crystal & symmetry & system & method & remark & result \\
\hline
Re2Mo2S5Se3 & Cm, monoclinic & - & PBE+D3(BJ) & - & unit-cell parameter a 25.31 Å; lattice constant b 3.156 Å; unit-cell edge length c 5.498 Å; density ρ 7.434 g/cm³; ⟨dNN⟩ 2.422 Å; angle between the a and c axes of the conventional cell 102.0 deg \\
V3Ag3B & Fd-3m & - & PBE & - & largest on-site spin moment 0.000 Bohr magnetons \\
Al3Ga2As3Sb2 & R3m, rhombohedral & +3% biaxial strain in the (11-20) plane & SevenNet-l3i5 (machine-learned potential) & - & volume per atom 27 Å³ per atom \\
hexagonal GaYO3 & P63cm, hexagonal & - & SevenNet-l3i5 (machine-learned potential) & - & incompressibility 156 GPa \\
Ba2RuPbO6 & P4/mmm & +1.2% uniaxial strain along [100] & PBEsol & - & largest on-site spin moment 1.898 Bohr magnetons; strain energy 1.100 meV atom⁻¹; uniaxial stress (+ tensile, − compressive) 2.328 GPa \\
NbCu & P63/mmc & - & MACE-MPA-0 (machine-learned potential) & without LO-TO splitting & highest Γ-point phonon frequency 298 cm⁻¹ \\
NbReS4 & - & sheet, +4.8% biaxial strain in its plane & PBEsol & - & ionization energy 5.5 eV \\
Pb2SO5 & C2/m & -1% uniaxial strain along [010] & PBE & - & reciprocal of the direction-averaged inverse hole effective mass 1.993 m0; strain energy 0.288 meV atom⁻¹; uniaxial stress (+ tensile, − compressive) -0.543 GPa \\